Simulation summary

According to DFT-PBEsol, a neutral Ta vacancy in TaNbO5 (P21/m) (28-atom cell, from the pure elements) (remark: doubtful: it includes the strain energy of another functional's geometry) has a defect formation energy of 17.6 eV.

According to MACE-MPA-0 (machine-learned potential), V_Cd⁰ (site 3 of 5) in monoclinic Cd5HgS6 (No. 6) (24-atom simulation cell, with respect to the elemental phases) has a defect formation energy of 3.1 eV.

According to DFT-PBEsol, P_Al⁰ (site 3 of 4) in monoclinic In2Al4P3As3 (No. 8) (36-atom simulation cell, with respect to the elemental phases) has a defect formation energy of 2.7 eV.

At the MACE-MPA-0 (machine-learned potential) level, In_i⁰ in trigonal ordered In0.5Ga0.375Al0.125N (No. 156) (48-atom simulation cell, with respect to the elemental phases) (remark: doubtful: the cell, or its vacuum, may be too small for this result) shows a defect formation energy of 4.7 eV.

According to PET-OMat-S (machine-learned potential), V_P⁰ (next to 3 Ga and 1 P) in rhombohedral ordered Ga0.5Al0.5P (No. 160) (28-atom simulation cell, with respect to the elemental phases) has a defect formation energy of 2.1 eV.

According to DFT (LDA), Si_Mo⁰ in tetragonal MoGeSi (No. 107) (27-atom simulation cell, with respect to the elemental phases) (remark: doubtful: it includes the strain energy of another functional's geometry) has a defect formation energy of 4.6 eV.

According to DFT-PBEsol, a neutral Nb vacancy in VNbO4 (P-421m) (24-atom cell, from the pure elements) has a defect formation energy of 4.9 eV.

According to MS2, V_Mn⁰ in rutile manganese(II) fluoride (manganese-rich, 24 atoms/cell) (remark: doubtful: it includes the strain energy of another functional's geometry) has a defect formation energy of 3.2 eV.

According to DFT-PBEsol, V_Sb⁰ (site 7 of 7) in monoclinic InGa4Al2Sb7 (No. 8) (42-atom simulation cell, with respect to the elemental phases) (remark: doubtful) has a defect formation energy of 2.7 eV.

According to DFT-PBEsol, Te_Se⁰ in tetragonal Zn3SeTe2 (No. 119) (30-atom simulation cell, with respect to the elemental phases) has a defect formation energy of 0.5 eV.

According to optB88-vdW, V_Bi⁰ in orthorhombic bismuth oxysulfide (Bi2O2S) (No. 69) (25-atom simulation cell, with respect to the elemental phases) (remark: doubtful: it includes the strain energy of another functional's geometry) has a defect formation energy of 5.1 eV.

According to DFT-PBE, Hf_Ta⁰ in trigonal HfTaCr4N6 (No. 156) (48-atom simulation cell, with respect to the elemental phases) (remark: not the ground state; doubtful) has a defect formation energy of -0.6 eV.

According to PET-OMAD-S (machine-learned potential), Sn_Ge⁰ in trigonal GeSiCSn (No. 156) (36-atom simulation cell, with respect to the elemental phases) has a defect formation energy of 0.9 eV.

According to DFT-PBE, N_i⁰ in hexagonal WTaN2 (No. 187) (36-atom simulation cell, with respect to the elemental phases) (remark: doubtful: it includes the strain energy of another functional's geometry) has a defect formation energy of 3.8 eV.

At the SevenNet-0 (machine-learned potential) level, Ni_Fe⁰ in hexagonal NiFe (No. 187) (nickel-rich, 36 atoms/cell) shows a defect formation energy of -0.1 eV.

According to DFT-r2SCAN, a neutral Pt vacancy in fluorite-type PtSn2 (Fm-3m) (24-atom cell, Sn-rich) (remark: doubtful) has a defect formation energy of 0.8 eV.

At the DFT (LDA) level, V_Sr⁰ in cubic Sr4SiIBr3 (No. 215) (36-atom simulation cell, with respect to the elemental phases) shows a defect formation energy of 1.7 eV.

According to DFT-PBEsol, V_Mo⁰ in hexagonal ordered W0.5Mo0.5O2 (No. 187) (24-atom simulation cell, with respect to the elemental phases) (remark: doubtful: it includes the strain energy of another functional's geometry) has a defect formation energy of 6.5 eV.

At the PBE+D3(BJ) level, a neutral In vacancy (site 2 of 3) in In3GaSe4 (P3m1) (32-atom cell, from the pure elements) shows a defect formation energy of 2.2 eV.

According to PET-OMat-S (machine-learned potential), V_Sc⁰ in rhombohedral ScZnInO4 (No. 160) (28-atom simulation cell, with respect to the elemental phases) has a defect formation energy of 12.0 eV.

According to PET-OMat-S (machine-learned potential), Se_S⁰ (next to 2 Pt and 1 Sn) in orthorhombic SnPtS3Se (No. 46) (24-atom simulation cell, with respect to the elemental phases) has a defect formation energy of 0.0 eV.

According to DFT-PBE, V_O⁰ (site 2 of 4) in monoclinic GeHf3O8 (No. 5) (24-atom simulation cell, with respect to the elemental phases) (remark: doubtful) has a defect formation energy of 6.2 eV.

At the DFT-PBEsol level, a neutral In vacancy in InTe (Fm-3m) (32-atom cell, In-rich) shows a defect formation energy of 0.5 eV.

At the rev-vdW-DF2 level, a neutral Ge vacancy (site 2 of 2) in GeSi2C2Sn (P3m1) (48-atom cell, from the pure elements) (remark: doubtful: it includes the strain energy of another functional's geometry) shows a defect formation energy of -1.7 eV.

According to DFT-r2SCAN, V_Si⁰ (site 1 of 2) in tetragonal ZrSi5N8 (No. 82) (28-atom simulation cell, with respect to the elemental phases) has a defect formation energy of 8.0 eV.

According to DFT-PBE, V_Sn⁰ in ζ′-Au5Sn (tin-rich, 24 atoms/cell) (remark: doubtful) has a defect formation energy of 1.0 eV.

According to DFT-PBE, v_V⁰ (site 1 of 2) in hexagonal vanadium nitride (VN) (No. 194) (nitrogen-rich, 32 atoms/cell) has a defect formation energy of 2.1 eV.

At the DFT-r2SCAN level, a neutral Al vacancy (site 3 of 3) in Al3GaO6 (R3) (40-atom cell, from the pure elements) (remark: doubtful: it includes the strain energy of another functional's geometry) shows a defect formation energy of 13.0 eV.

According to WC, V_Ba⁰ in trigonal BaCd2P2 (No. 164) (30-atom simulation cell, with respect to the elemental phases) (remark: doubtful: it includes the strain energy of another functional's geometry) has a defect formation energy of 4.8 eV.

At the DFT-r2SCAN level, Pt_Si⁰ (5-fold site) in tetragonal YPt2Si2 (No. 129) (30-atom simulation cell, with respect to the elemental phases) shows a defect formation energy of 1.6 eV.

At the DFT-PBEsol level, a neutral N vacancy in GaAlNAs (P3m1) (36-atom cell, from the pure elements) shows a defect formation energy of 1.2 eV.

At the MACE-MPA-0 (machine-learned potential) level, V_N⁰ (next to 2 Nb and 4 Ta) in orthorhombic ordered Ta0.5Nb0.5N (No. 25) (32-atom simulation cell, with respect to the elemental phases) shows a defect formation energy of 3.5 eV.